Computed values

1. wurtzite GaN (P63mc), Cd on Ga's site next to Si on Ga's site, charge +1, spin 1/2, about C1 symmetry, nucleus: Ga with 4 N at 1.93 to 1.95 Å, 1.95 Å from the atom with the most spin, the higher in isotropic coupling's size of 2 such: DD-PBE0 on HSE06 geometries nuclear quadrupole coupling constant (NQCC) of gallium-69 13.1 MHz, Voronoi spin population of the atom -0.005 electrons
2. beta-Ga2O3, gallium-site beryllium adjacent to a vacant gallium site (Be_Ga–Va_Ga), charge -1, spin 1/2, on the Ga site with 4 O at a mean 1.84 Å and the Ga site with 6 O at a mean 2.00 Å, about C1 symmetry, nucleus: Ga with 5 O at 1.87 to 1.99 Å, part of the defect, 3.3 Å from the atom with the most spin: r2SCAN on HSE06 geometries (remark: this charge is never the stable one; the ground state is unsure; the sign means little, as η is near 1) nuclear quadrupole coupling constant (NQCC) of gallium-69 29.9 MHz